Task: estimate the r²SCAN-D4//ωB97X-D3(BJ) result for the gas-phase ion-pair formation e⁻ + HfH(NMe2)2 → HfH(NMe2)⁺ + NMe2⁻ + e⁻ (remark: not checked against measurements).
Answer: thermodynamic threshold (T = 0 K) 9.80 eV